Simulation summary

Crystal  Space group  System  Theory  Remark  Result
Cd2SSe  P3m1  +1% uniaxial strain along [0001]  MACE-MPA-0+D3(BJ) (machine-learned potential)  -  strain energy per atom 0.518 meV atom⁻¹; uniaxial tensile stress (negative in compression) 0.619 GPa
ordered Sn<sub>0.375</sub>Si<sub>0.125</sub>Ge<sub>0.5</sub>  No. 146  +1% (0001) biaxial strain  GFN1-xTB (tight binding)  -  strain energy per atom 0.893 meV atom⁻¹; average of the two in-plane principal stresses (tension taken as positive) 0.566 GPa
GeSb2Se4  -  sheet, +1.5% biaxial strain in its plane  rev-vdW-DF2  -  strain energy per atom 2.989 meV atom⁻¹; mean normal membrane stress (tension positive) 1.578 N/m
Cs<sub>2</sub>LiBiBr<sub>6</sub>  No. 225  +1% uniaxial strain parallel to [111]  PBE+D3  -  strain energy per atom 0.390 meV atom⁻¹; uniaxial tensile stress (negative in compression) 0.306 GPa
BaMnPbBi  No. 44  +1.2% uniaxial strain parallel to [001]  PET-OMat-S (machine-learned potential)  doubtful: it relaxed to a cell whose proportions differ from the given one's by over 8%  strain energy per atom 0.141 meV atom⁻¹; uniaxial tensile stress (negative in compression) 0.156 GPa
Ge3Si  P3m1  -0.75% biaxial strain in the (0001) plane  r2SCAN  -  strain energy per atom 1.851 meV atom⁻¹; average of the two in-plane principal stresses (tension taken as positive) -1.524 GPa
ordered W<sub>0.5</sub>Mo<sub>0.5</sub>Se<sub>2</sub>  -  nanosheet, biaxial in-plane strain ε = +4%  PBE  -  strain energy per atom 39.54 meV atom⁻¹; mean normal membrane stress (tension positive) 4.726 N/m
cubic perovskite strontium titanate  -  -1.2% (110) biaxial strain  MACE-MPA-0+D3(BJ) (machine-learned potential)  -  strain energy per atom 4.079 meV atom⁻¹; average of the two in-plane principal stresses (tension taken as positive) -4.611 GPa
ordered Hf<sub>0.25</sub>Zr<sub>0.75</sub>O<sub>2</sub>  No. 1  +1.5% uniaxial strain parallel to [001]  PBE  -  strain energy per atom 1.684 meV atom⁻¹; uniaxial tensile stress (negative in compression) 3.322 GPa
InSc<sub>3</sub>O<sub>6</sub>  No. 146  +1% (0001) biaxial strain  PBE  -  strain energy per atom 2.350 meV atom⁻¹; average of the two in-plane principal stresses (tension taken as positive) 3.273 GPa
WMoS<sub>3</sub>Te  No. 156  +2% (0001) biaxial strain  LDA  -  strain energy per atom 11.45 meV atom⁻¹; average of the two in-plane principal stresses (tension taken as positive) 5.038 GPa
As<sub>4</sub>S<sub>4</sub>TeSe  No. 44  -3% uniaxial strain parallel to [100]  rev-vdW-DF2  -  strain energy per atom 6.155 meV atom⁻¹; uniaxial tensile stress (negative in compression) -2.495 GPa
cubic perovskite lanthanum aluminate  -  +1.5% (110) biaxial strain  PBEsol  -  strain energy per atom 6.329 meV atom⁻¹; average of the two in-plane principal stresses (tension taken as positive) 6.434 GPa
wurtzite InP  P63mc  -1% biaxial strain in the (11-20) plane  GFN1-xTB (tight binding)  -  strain energy per atom 1.914 meV atom⁻¹; average of the two in-plane principal stresses (tension taken as positive) -1.147 GPa
LaCuSTe  P21/c  -0.75% biaxial strain in the (010) plane  CHGNet 0.3.0 (machine-learned potential)  -  strain energy per atom 0.412 meV atom⁻¹; average of the two in-plane principal stresses (tension taken as positive) -0.365 GPa
titanium dioxide (TiO<sub>2</sub>)  No. 154  +0.8% (0001) biaxial strain  rev-vdW-DF2  -  strain energy per atom 9.945 meV atom⁻¹; average of the two in-plane principal stresses (tension taken as positive) 1.373 GPa
ordered Sn<sub>0.25</sub>Si<sub>0.75</sub>  No. 160  +3% (0001) biaxial strain  PBEsol  -  strain energy per atom 20.78 meV atom⁻¹; average of the two in-plane principal stresses (tension taken as positive) 4.483 GPa
ordered Mg<sub>0.4</sub>Zn<sub>0.6</sub>O  No. 160  -1.5% (11-20) biaxial strain  rigid-ion Morse (force field)  -  strain energy per atom 3.337 meV atom⁻¹; average of the two in-plane principal stresses (tension taken as positive) -2.961 GPa
CsW<sub>2</sub>O<sub>6</sub>  No. 227  (001)-plane biaxial strain: +2%, cell clamped out of plane  PBEsol  -  strain energy per atom 10.87 meV atom⁻¹; average of the two in-plane principal stresses (tension taken as positive) 5.753 GPa
ordered PtSi<sub>0.25</sub>Ge<sub>0.75</sub>  No. 6  +0.5% (010) biaxial strain  MACE-MPA-0 (machine-learned potential)  -  strain energy per atom 0.403 meV atom⁻¹; average of the two in-plane principal stresses (tension taken as positive) 0.779 GPa
TaSnS<sub>4</sub>  -  nanosheet, biaxial in-plane strain ε = +2.4%  MACE-MPA-0 (machine-learned potential)  -  strain energy per atom 10.80 meV atom⁻¹; mean normal membrane stress (tension positive) 1.769 N/m
ordered Cd<sub>0.5</sub>Hg<sub>0.5</sub>S  No. 115  [110], [001] shear strain component = +2.25%  Stillinger-Weber (force field)  -  strain energy per atom 1.480 meV atom⁻¹; τ<sub>shear</sub> 0.830 GPa
In5Ga2P4As3  R3m  +1% biaxial strain in the (11-20) plane  PET-OMat-S (machine-learned potential)  -  strain energy per atom 1.953 meV atom⁻¹; average of the two in-plane principal stresses (tension taken as positive) 1.155 GPa
Mo<sub>3</sub>InSe<sub>3</sub>  No. 176  -3% uniaxial strain parallel to [11-20]  PET-OMat-S (machine-learned potential)  -  strain energy per atom 1.632 meV atom⁻¹; uniaxial tensile stress (negative in compression) -0.902 GPa